Simulation summary

the first transition state in the aqueous oxidation of the Ge-Si bond of GeH-Si at a corner of a ten-atom cage cut from silicon and capped with H, as on a (111) face, with Si elsewhere (a cluster model of SiGe) by H2O2 (3 further explicit waters, etchant at 1 mol/L, multistep oxidation; at this point: Si-O forms and 2 H transfers) was studied in ωB97M-V/SMD//B3LYP-D4, where its WBI of the Ge–Si bond to the leaving group equals 0.70, its IAO partial charge of the central Ge equals -0.24 e and its IAO charge on the leaving Si equals 0.55 e.

Within ωB97M-V/SMD//B3LYP-D4, the second transition state in the aqueous oxidation of the Ge-Si bond of GeH(GeH3)2-SiH3 (a cluster model of SiGe) by HO2⁻ (3 further explicit waters, etchant at 1 mol/L, multistep oxidation; at this point: Ge-Si breaks) (remark: the vibrations don't confirm a saddle) is found to have a WBI of the Ge–Si bond to the leaving group of 0.20, an IAO partial charge of the central Ge of -0.33 e and an IAO charge on the leaving Si of 0.91 e.